DFT results

Formula & Space group & Method & E$_{form}$ [eV atom⁻¹] \\
\hline
Ge$_{3}$Te$_{5}$ & R$\bar{3}$m, rhombohedral & r²SCAN+rVV10 & 0.06 \\
Be5Si2N6 & Pmm2 & HSE06 & -1.21 \\